First-principles data

gas-phase reaction between Nb(CH3O)5 and atomic O yielding Nb(CH3O)4(HCHO) and OH by abstraction by PBE0-D3(BJ)//ωB97X-D3(BJ) (remark: the same calculation in ωB97M-V missed its lab check on activation energies) => 298 K activation enthalpy for the triplet channel measured from the separated-reactant asymptote -42.7 kJ/mol